[PBEsol on HSE06 geometries] monoclinic HfO2, Zr incorporated on the Hf sublattice neighboring an O self-interstitial, charge -1, spin 1/2, about C1 symmetry (remark: this charge is never the stable one): total spin-up minus spin-down population of the Hf atoms = -0.02 electrons, total spin-up minus spin-down population of the O atoms = 1.02 electrons, total spin-up minus spin-down population of the Zr atoms = 0.00 electrons
[DD-PBE0 on HSE06 geometries] hafnium zirconium oxide (HfZrO4) (Pc, No. 7), Ta incorporated on the Hf sublattice, polar orthorhombic phase, Hf and Zr in alternate (001) planes, charge -2, spin 1/2, about C1 symmetry (remark: this charge is never the stable one): total spin-up minus spin-down population of the Hf atoms = 0.09 electrons, total spin-up minus spin-down population of the O atoms = 0.26 electrons, total spin-up minus spin-down population of the Ta atoms = 0.60 electrons, total spin-up minus spin-down population of the Zr atoms = 0.04 electrons